Simulation summary

According to DD-PBE0 on HSE06 geometries, the V<sub>Si</sub>-In<sub>Si</sub> complex in diamond cubic elemental silicon [Fd-3m] (charge 0, spin 1/2, about C2h symmetry, nucleus: Si with 3 Si at 2.34 to 2.39 Å and 1 In at 2.86 Å, 3.81 Å from the atom with the most spin, mean of 4 alike) (remark: sensitive to the k-mesh) has a Voronoi spin population of the atom of 0.050 electrons.
At the r²SCAN on HSE06 geometries level, the P<sub>Si</sub>-F<sub>C</sub> complex in 4H-carborundum (4H polytype, charge +1, spin 1/2, on the hexagonal site of Si and the quasi-cubic site of C, about C1 symmetry, nucleus: Si with 4 C at 1.88 to 1.90 Å, 2.96 Å from the atom with the most spin) shows a Voronoi spin population of the atom of 0.025 electrons.